First-principles data

* PtCu$_{2}$Al$_{2}$(11$\bar{2}$0) (space group P3m1), 8.1 Å film: r2SCAN+SOC (remark: doubtful: it includes the strain energy of another functional's geometry) surface energy 1.49 J m⁻²
* TiRh$_{2}$(010) (space group Pnma), 8.2 Å film: r²SCAN surface energy 2.37 J m⁻²
* HCoO2 (space group R-3m), (10-10) surface, 6.6 Å film: PET-MAD-S 1.6 (machine-learned potential) surface energy 2.64 J m⁻²
* Sc$_{3}$TiIr$_{4}$(110) (space group P4/mmm), 8.7 Å film: PET-MAD-S 1.6 (machine-learned potential) surface energy 2.12 J m⁻²
* MoGeSi(100) (space group P4/nmm), 3.4 Å film: GGA-PBEsol surface energy 2.13 J m⁻²
* ordered Zr$_{0.75}$Ti$_{0.25}$As(11$\bar{2}$0) (space group P3m1), 3.7 Å film: r²SCAN surface energy 1.09 J m⁻²
* Hf$_{4}$Mn(110) (space group I4/m), 10.9 Å film: PET-OMat-S (machine-learned potential) surface energy 1.32 J m⁻²
* YNiP$_{2}$(100) (space group I$\bar{4}$m2), 5.7 Å film: LDA (remark: doubtful: it includes the strain energy of another functional's geometry) surface energy 1.87 J m⁻²